Computed values

We ran PBEsol on ordered ZnSe0.5Te0.5 in #122 and found that its elastic constant C33 is 79.46 GPa, its elastic constant C44 is 35.74 GPa, its Poisson's ratio (Hill average) is 0.302, its longitudinal speed of sound in a polycrystal is 4.065 km/s, its transverse speed of sound in a polycrystal is 2.163 km/s and its elastic Debye temperature is 245.9 K.